Slip by 1/2[1-10] on (111) in ZnSe (F-43m, #216) (in the shuffle set) was studied in LDA on r²SCAN geometries (remark: not checked against measurements), where its unstable stacking energy, atoms relaxed laterally as well as along the fault normal equals 751 mJ/m².
Slip by 1/2[1-11] on (110) in RuAl (Pm-3m, #221) was studied in LDA on r²SCAN geometries (remark: not checked against measurements), where its unstable stacking energy, atoms relaxed laterally as well as along the fault normal equals 1030 mJ/m².
Slip by 1/2[1-10] on (111) in ZnTe (F-43m, #216) (in the shuffle set) was studied in LDA on r²SCAN geometries (remark: not checked against measurements), where its unstable stacking energy, atoms relaxed laterally as well as along the fault normal equals 673 mJ/m².
Slip by 1/6[11-2] on (111) in AlSb (F-43m, #216) (in the glide set, under 2% compressive biaxial strain in the plane) was studied in LDA on r²SCAN geometries (remark: not checked against measurements), where its γ_us (normal relaxation only) equals 1188 mJ/m² and its generalised stacking fault energy at complete slip, with relaxation restricted to the normal direction equals 17.1 mJ/m².
Within HSE06 on r²SCAN geometries, slip by 1/6[11-2] on (111) in C (Fd-3m, #227) (in the glide set, under 2% tensile biaxial strain in the plane) (remark: not checked against measurements) is found to have a γ_us (normal relaxation only) of 5648 mJ/m² and a generalised stacking fault energy at complete slip, with relaxation restricted to the normal direction of 426 mJ/m².
Slip by 1/2[1-10] on (111) in InSb (F-43m, #216) (in the shuffle set, under 3% compressive strain along the plane's normal, counting the work against that constant stress) was studied in HSE06 on r²SCAN geometries (remark: not checked against measurements; the cell has little or no gap), where its γ_us (normal relaxation only) equals 765 mJ/m².
Slip by [010] on (001) in PtGe (Pnma, #62) (between atomic planes 1.07 Å apart, axes b < a < c) was studied in LDA on r²SCAN geometries (remark: not checked against measurements), where its γ_us (normal relaxation only) equals 1420 mJ/m².
Within PBEsol on r²SCAN geometries, slip by 1/6[11-2] on (111) in SiC (F-43m, #216) (in the glide set, with 10×10²⁰ free electrons per cm³) (remark: not checked against measurements) is found to have a γ_us (normal relaxation only) of 2948 mJ/m² and a generalised stacking fault energy at complete slip, with relaxation restricted to the normal direction of 58.7 mJ/m².